Simulation summary

Calculations on an interstitial N2 molecule in amorphous InGaZnO4 with DD-PBE0 (remark: a learned potential made the glass; not checked against measurements; a lower hop is often missed; one hop doesn't show how mobile it is) yield a standard deviation over sites beside voids of the lowest single-hop barrier (charge 0, N2 moves to another place) of 0.92 eV.